Computed values

compound & symmetry & system & functional & result \\
\hline
eta-Hf$_{3}$N$_{2}$ & - & - & r2SCAN meta-GGA & volume 13.9 Å³/atom \\
triclinic ordered Mg$_{0.6}$Zn$_{0.4}$S$_{0.8}$Te$_{0.2}$ & P1, no. 1 & - & DFT-LDA & mean electron effective mass 0.18 m_e \\
orthorhombic TaZrHf$_{2}$N$_{4}$ & Pmm2, no. 25 & - & HSE06 hybrid DFT & theoretical band gap 0.00 eV \\
Sc3Cu2Al & P4/mmm & - & DFT-LDA & formation energy -0.36 eV/atom \\
tetragonal ordered Ta$_{4}$AlSi$_{0.5}$Ge$_{0.5}$ & P422, no. 89 & - & DFT (PBEsol) & bulk modulus 205 GPa \\
tetragonal CuPdScGe$_{2}$ & I$\bar{4}$m2, no. 119 & biaxially strained by -3.6% in the (001) plane & optB86b-vdW & volume 16.0 Å³/atom \\
trigonal Mg$_{5}$CaAs$_{4}$ & P$\bar{3}$m1, no. 164 & biaxially strained by -1.5% in the (10$\bar{1}$0) plane & r2SCAN meta-GGA & energy relative to the unstrained cell 3.301 meV/atom; mean in-plane stress, positive in tension -1.628 GPa \\
hexagonal PtTiSi & P$\bar{6}$2m, no. 189 & - & DFT (PBEsol) & formation energy -1.03 eV/atom \\